Compound & System & Functional & Remark & Result \\
\hline
carbon dangling bond with three silicon back bonds near the interface between SiO2 and the polar surfaces of 4H-SiC & 0.8 Å into the 4H-SiC from interface 2, the C face, (000-1), of 4H-SiC against SiO2, total charge 0, reaction: C-H + HF → C-F + H2 & HSE06 & one path at one site in one model; not checked against measurements & E(initial) w.r.t. isolated passivated site (q = 0) + gas-phase HF -0.06 eV; relative energy of the transition structure (zero: neutral passivated defect alone + gaseous HF) 5.17 eV; final-state energy relative to the isolated neutral passivated site and gas-phase HF 2.18 eV; reaction energy from isolated reactants to isolated products 2.06 eV \\
SiO2 on Si0.5Ge0.5(001) strained to Si & Si dangling bond (backed by two Si and one Ge, a centre of the Pb family) near the interface, 0.9 Å into the Si0.5Ge0.5 from interface 1, total charge 0, reaction: Si-H + HF → Si-F + H2 & r2SCAN+rVV10 & one path at one site in one model; not checked against measurements & E(initial) w.r.t. isolated passivated site (q = 0) + gas-phase HF -0.50 eV; relative energy of the transition structure (zero: neutral passivated defect alone + gaseous HF) 1.02 eV; reaction energy from isolated reactants to isolated products -1.03 eV \\
Si dangling bond (Ge, O, Si back bonds) near the interface in HfO2/SiO2/Si0.5Ge0.5(001) strained to match Si & 0.4 Å into the Si0.5Ge0.5 from interface 4, the lower (001) face of Si0.5Ge0.5 against SiO2, total charge 0, reaction: Si-H + HF → Si-F + H2 & HSE06 & one path at one site in one model; an end point may not be fully relaxed; not checked against measurements & E(initial) w.r.t. isolated passivated site (q = 0) + gas-phase HF -0.40 eV; relative energy of the transition structure (zero: neutral passivated defect alone + gaseous HF) 1.29 eV; final-state energy relative to the isolated neutral passivated site and gas-phase HF -1.30 eV; reaction energy from isolated reactants to isolated products -1.18 eV \\